We ran scalar-relativistic LDA on a neutral Ni atom interacting with a neutral Rb atom in vacuum (lowest-energy electronic solution found, vs. two non-interacting atoms) (remark: not checked against measurements) and found that its pair interaction energy at an interatomic distance of 0.25 Å is 10519.9 eV, its pair interaction energy at an interatomic distance of 0.3 Å is 6915.7 eV, its pair interaction energy at an interatomic distance of 0.35 Å is 4574.3 eV, its pair interaction energy at an interatomic distance of 0.4 Å is 3163.0 eV, its pair interaction energy at an interatomic distance of 0.45 Å is 2270.8 eV and its pair interaction energy at an interatomic distance of 0.5 Å is 1655.8 eV. We ran scalar-relativistic ωB97M-V on a neutral N atom interacting with a neutral Tl atom in vacuum (lowest-energy electronic solution found, vs. two non-interacting atoms) (remark: not checked against measurements) and found that its pair interaction energy at an interatomic distance of 0.2 Å is 8916.0 eV, its pair interaction energy at an interatomic distance of 0.25 Å is 5542.2 eV, its pair interaction energy at an interatomic distance of 0.3 Å is 3609.4 eV, its pair interaction energy at an interatomic distance of 0.35 Å is 2431.7 eV, its pair interaction energy at an interatomic distance of 0.4 Å is 1701.4 eV and its pair interaction energy at an interatomic distance of 0.45 Å is 1227.4 eV. When an isolated pair of neutral He and Hg atoms (lowest electronic state found, relative to the separate atoms) is calculated with scalar-relativistic CCSD(T) (remark: not checked against measurements), the pair interaction energy at an interatomic distance of 0.1 Å is 9734.5 eV, the pair interaction energy at an interatomic distance of 0.125 Å is 6628.9 eV, the pair interaction energy at an interatomic distance of 0.15 Å is 4713.8 eV, the pair interaction energy at an interatomic distance of 0.2 Å is 2614.4 eV, the pair interaction energy at an interatomic distance of 0.25 Å is 1608.5 eV and the pair interaction energy at an interatomic distance of 0.3 Å is 1064.8 eV. When a neutral Br atom interacting with a neutral Tl atom in vacuum (lowest-energy electronic solution found, vs. two non-interacting atoms) is calculated with scalar-relativistic MP2 (remark: not checked against measurements), the pair interaction energy at an interatomic distance of 0.5 Å is 3369.9 eV, the pair interaction energy at an interatomic distance of 0.6 Å is 1809.1 eV, the pair interaction energy at an interatomic distance of 0.7 Å is 1053.7 eV, the pair interaction energy at an interatomic distance of 0.8 Å is 640.3 eV, the pair interaction energy at an interatomic distance of 0.9 Å is 394.3 eV and the pair interaction energy at an interatomic distance of 1 Å is 245.7 eV.